{"formula": "an N dangling bond (backed by two Si) with added F near the interface of Si3N4 on the polar faces of GaN", "case": "2.7 Å into the amorphous Si3N4 from interface 1, the Ga face, (0001), of GaN against Si3N4", "xc": "DFT-r2SCAN", "remark": "one site in one model; the glass itself may hold the carrier; a lower structure may be missing; the passivant doesn't stay bonded at the defect; the defect moves or rebonds away from this site; the same calculation in HSE06 missed its lab check", "transition level above valence band of GaN (-1/-2) [eV]": 1.43}